Calculated properties

Formula; Symmetry; Case; Method; Remark; Result
hexagonal La2O3; -; Fe on the La site (Fe(La)), lowest-energy configuration for each charge state; DD-r2SCAN; "the supercell may bias an open shell's anisotropy; not checked against measurements"; "lowest principal value of the elastic dipole tensor for q = +1, E_F = E_VBM (positive = expansive) -8.3 eV; middle eigenvalue of the elastic dipole tensor, charge state +1, E_F at the valence band maximum (positive for lattice expansion) -6.4 eV; maximum eigenvalue of the elastic dipole tensor P_ij for q = +1 and E_F = E_VBM (positive = expansive) 1.8 eV"
monoclinic HfO2; P21/c, #14; Co interstitial defect (Co(i)), lowest-energy configuration for each charge state; hybrid DFT (HSE06); "the supercell may bias an open shell's anisotropy; not checked against measurements"; "lowest principal value of the elastic dipole tensor for q = +2, E_F = E_VBM (positive = expansive) 1.0 eV; middle eigenvalue of the elastic dipole tensor, charge state +2, E_F at the valence band maximum (positive for lattice expansion) 7.9 eV; maximum eigenvalue of the elastic dipole tensor P_ij for q = +2 and E_F = E_VBM (positive = expansive) 13.1 eV"
C11b MoSi2; -; P on the Si site (P(Si)); DFT-PBEsol; not checked against measurements; "algebraically smallest eigenvalue of P_ij, the elastic dipole tensor (positive if the crystal expands) -4.3 eV; P_2, elastic dipole tensor eigenvalue with P_1 ≤ P_2 ≤ P_3 (positive for expansion) 0.3 eV; maximum eigenvalue of the elastic dipole tensor P_ij (positive = expansive) 0.3 eV"
c-BN; -; O on the N site next to a H interstitial defect (O(N)–H(i)), lowest-energy configuration for each charge state; hybrid DFT (HSE06); not checked against measurements; "minimum principal component of the elastic dipole tensor for q = 0 (positive = expansive) 8.1 eV; intermediate principal elastic dipole component, charge 0 (sign convention: positive = expansive) 8.1 eV; elastic dipole tensor, max. principal value (q = 0, > 0 for expansion) 18.6 eV"
rhombohedral LaAlO3; R-3c, #167; F on the O site (F(O)), lowest-energy configuration for each charge state; hybrid DFT (HSE06); "rough, as the host's stress is far from linear; not checked against measurements"; "lowest principal value of the elastic dipole tensor for q = +1, E_F = E_VBM (positive = expansive) 0.8 eV; middle eigenvalue of the elastic dipole tensor, charge state +1, E_F at the valence band maximum (positive for lattice expansion) 1.6 eV; maximum eigenvalue of the elastic dipole tensor P_ij for q = +1 and E_F = E_VBM (positive = expansive) 1.6 eV"
monoclinic ZrO2; P21/c; F on O's site next to interstitial F, in its lowest form at each charge; DFT (r2SCAN); not checked against measurements; "minimum principal component of the elastic dipole tensor for q = 0 (positive = expansive) -2.7 eV; intermediate principal elastic dipole component, charge 0 (sign convention: positive = expansive) 1.7 eV; elastic dipole tensor, max. principal value (q = 0, > 0 for expansion) 4.9 eV"
zinc-blende AlAs; F-43m; O on As's site, in its lowest form at each charge; DFT (r2SCAN); not checked against measurements; "minimum principal component of the elastic dipole tensor for q = 0 (positive = expansive) -14.8 eV; intermediate principal elastic dipole component, charge 0 (sign convention: positive = expansive) -14.8 eV; elastic dipole tensor, max. principal value (q = 0, > 0 for expansion) -1.3 eV"
Cu; -; substitutional Zr next to the vacancy (Zr(Cu)–V(Cu)), in the lowest-energy configuration along its migration path; DFT-PBEsol; this method missed its lab check; "algebraically smallest eigenvalue of P_ij, the elastic dipole tensor (positive if the crystal expands) 1.5 eV; P_2, elastic dipole tensor eigenvalue with P_1 ≤ P_2 ≤ P_3 (positive for expansion) 7.7 eV; maximum eigenvalue of the elastic dipole tensor P_ij (positive = expansive) 8.6 eV"
InGaZnO4; P2/m, #10; O self-interstitial next to the O self-interstitial (O(i)–O(i)), cation-ordered structure, lowest-energy configuration for each charge state; DD-r2SCAN; "the pair may not be bound; not checked against measurements"; "lowest principal value of the elastic dipole tensor for q = +2, E_F = E_VBM (positive = expansive) 20.4 eV; middle eigenvalue of the elastic dipole tensor, charge state +2, E_F at the valence band maximum (positive for lattice expansion) 28.6 eV; maximum eigenvalue of the elastic dipole tensor P_ij for q = +2 and E_F = E_VBM (positive = expansive) 35.7 eV"
Si; -; substitutional Ag (Ag(Si)), lowest-energy configuration for each charge state; DD-r2SCAN; the spin is unsure; "lowest principal value of the elastic dipole tensor for q = -1, E_F = E_VBM (positive = expansive) -6.8 eV; middle eigenvalue of the elastic dipole tensor, charge state -1, E_F at the valence band maximum (positive for lattice expansion) 6.5 eV; maximum eigenvalue of the elastic dipole tensor P_ij for q = -1 and E_F = E_VBM (positive = expansive) 6.5 eV"
zinc-blende Si0.5Ge0.5; -; B on the Ge site next to an O interstitial defect (B(Ge)–O(i)), atomically ordered alloy, global-minimum geometry for each charge state q; DD-r2SCAN; not checked against measurements; "lowest principal value of the elastic dipole tensor for q = -1, E_F = E_VBM (positive = expansive) -8.0 eV; middle eigenvalue of the elastic dipole tensor, charge state -1, E_F at the valence band maximum (positive for lattice expansion) -8.0 eV; maximum eigenvalue of the elastic dipole tensor P_ij for q = -1 and E_F = E_VBM (positive = expansive) 8.5 eV"
rutile SnO2; P42/mnm; vacancy of O next to interstitial H, in its lowest form at each charge; hybrid DFT (HSE06); "the pair may not be bound; not checked against measurements"; "lowest principal value of the elastic dipole tensor for q = +3, E_F = E_VBM (positive = expansive) -0.8 eV; middle eigenvalue of the elastic dipole tensor, charge state +3, E_F at the valence band maximum (positive for lattice expansion) 8.4 eV; maximum eigenvalue of the elastic dipole tensor P_ij for q = +3 and E_F = E_VBM (positive = expansive) 11.3 eV"
CaF2; Fm-3m; vacancy of Ca next to a vacancy of F, in its lowest form at each charge; DFT (r2SCAN); not checked against measurements; "lowest principal value of the elastic dipole tensor for q = -1, E_F = E_VBM (positive = expansive) 3.9 eV; middle eigenvalue of the elastic dipole tensor, charge state -1, E_F at the valence band maximum (positive for lattice expansion) 5.7 eV; maximum eigenvalue of the elastic dipole tensor P_ij for q = -1 and E_F = E_VBM (positive = expansive) 5.7 eV"
AlN; -; K on the Al site (K(Al)), lowest-energy configuration for each charge state; hybrid DFT (HSE06); not checked against measurements; "lowest principal value of the elastic dipole tensor for q = -1, E_F = E_VBM (positive = expansive) 12.9 eV; middle eigenvalue of the elastic dipole tensor, charge state -1, E_F at the valence band maximum (positive for lattice expansion) 25.3 eV; maximum eigenvalue of the elastic dipole tensor P_ij for q = -1 and E_F = E_VBM (positive = expansive) 27.2 eV"
alpha-quartz SiO2; P3221, #154; C on the Si site next to an O-site vacancy (C(Si)–V(O)), lowest-energy configuration for each charge state; DD-r2SCAN; "depends on the cell's size; not checked against measurements"; "lowest principal value of the elastic dipole tensor for q = -2, E_F = E_VBM (positive = expansive) -16.8 eV; middle eigenvalue of the elastic dipole tensor, charge state -2, E_F at the valence band maximum (positive for lattice expansion) -2.5 eV; maximum eigenvalue of the elastic dipole tensor P_ij for q = -2 and E_F = E_VBM (positive = expansive) 12.4 eV"
ordered Hf0.5Zr0.5O2; Pc, #7; Na interstitial defect (Na(i)), ordered alloy, lowest-energy configuration along the migration path; hybrid DFT (HSE06); "a rival form or path lies close; not checked against measurements"; "lowest principal value of the elastic dipole tensor for q = +1, E_F = E_VBM (positive = expansive) 13.6 eV; middle eigenvalue of the elastic dipole tensor, charge state +1, E_F at the valence band maximum (positive for lattice expansion) 13.7 eV; maximum eigenvalue of the elastic dipole tensor P_ij for q = +1 and E_F = E_VBM (positive = expansive) 20.5 eV"